DFT results

- low-cristobalite SiO2(101) carrying 4.9 single silanol (≡Si–OH) sites per nm², etch step (*CH2)(*O)2SiF + H(g) → (*CH2)(*O)SiHF + *O• (H• breaking the Si-O back bond, from the Si side; CH2 in place of one of the site's O neighbours), periodic slab with a lateral area of 1.63 nm²: r²SCAN+rVV10 (remark: the saddle may be that of another motion; charges from the smooth valence density) net Bader charge on the O atom involved in the reaction at the transition state -0.88 e, net Bader charge on the Si atom involved in the reaction at the transition state 3.00 e, net Bader charge on the H atom involved in the reaction at the transition state -0.65 e